fluorinated monoclinic HfO2(-111), with 18.3 F per nm², reaction HfCl* + F* + HCl(g) → HfCl2* + HF(g) at a top Hf atom (originally bonded to 6 F; already out on the surface, 6.3 Å from its lattice site), in a rebuilt form of the surface, 1.31 nm² cell; rev-vdW-DF2//r²SCAN+rVV10 (remark: not checked against measurements; the surface has many rebuilt forms, and lower ones may exist; the surface is metastable, as it has a lower form); reaction energy for uptake of the ligand: 0.26 eV